First-principles data

Ga2AlBN4 (space group P-42m), +2.25% biaxial strain in the (001) plane
functional: PBEsol
calculated smallest direct gap: 2.790 eV